Simulation summary

With r2SCAN, we obtain for FrSr2Ta3O10 [P4/mmm] an electrons per atom (filled shells, Ta 5d) of 2.4, a band centre from the valence band top (filled shells, Ta 5d) of -3.46 eV, an electrons per atom (filled shells, O 2p) of 5.0 and a band centre from the valence band top (filled shells, O 2p) of -2.12 eV.
With r2SCAN+rVV10, we obtain for Ni$_{3}$PdTe$_{8}$ [C2/m] an electrons per atom (filled shells, Ni 3d) of 8.8, a band centre from the Fermi level (filled shells, Ni 3d) of -2.67 eV, an electrons per atom (filled shells, Pd 4d) of 9.1, a band centre from the Fermi level (filled shells, Pd 4d) of -4.12 eV, an electrons per atom (filled shells, Te 5s) of 1.9 and a band centre from the Fermi level (filled shells, Te 5s) of -11.69 eV.
With r2SCAN+rVV10, we obtain for C$_{11}$H$_{9}$N$_{5}$O [P2$_{1}$] an electrons per atom (filled shells, N 2p) of 3.4 and a band centre from the valence band top (filled shells, N 2p) of -4.42 eV.
Calculations on LaNiZn4 [P-6m2] with r2SCAN yield an electrons per atom (filled shells, La 5d) of 3.1, a band centre from the Fermi level (filled shells, La 5d) of -2.17 eV, an electrons per atom (filled shells, La 4f) of 0.2, a band centre from the Fermi level (filled shells, La 4f) of -1.62 eV, an electrons per atom (filled shells, Ni 3d) of 9.0 and a band centre from the Fermi level (filled shells, Ni 3d) of -1.56 eV.
Calculations on RhPd2Zn3Ga3 [P-62m] with r2SCAN yield an electrons per atom (filled shells, Ga 4s) of 1.3, a band centre from the Fermi level (filled shells, Ga 4s) of -6.82 eV, an electrons per atom (filled shells, Ga 4p) of 2.5 and a band centre from the Fermi level (filled shells, Ga 4p) of -3.97 eV.
With r2SCAN, we obtain for CaRhPd [Imma] an electrons per atom (filled shells, Rh 4d) of 8.5, a band centre from the Fermi level (filled shells, Rh 4d) of -2.08 eV, an electrons per atom (filled shells, Pd 4d) of 9.4 and a band centre from the Fermi level (filled shells, Pd 4d) of -3.08 eV.
With r2SCAN, we obtain for Cs$_{2}$RbIF$_{6}$ [P$\bar{1}$] an electrons per atom (filled shells, F 2p) of 5.6 and a band centre from the valence band top (filled shells, F 2p) of -2.62 eV.
Calculations on FeCo$_{2}$Ir [Fm$\bar{3}$m] with r2SCAN yield an electrons per atom (filled shells, Fe 3d) of 6.6, a band centre from the Fermi level (filled shells, Fe 3d) of -3.38 eV, an electrons per atom (filled shells, Co 3d) of 7.6, a band centre from the Fermi level (filled shells, Co 3d) of -3.30 eV, an electrons per atom (filled shells, Ir 5d) of 8.1 and a band centre from the Fermi level (filled shells, Ir 5d) of -3.70 eV.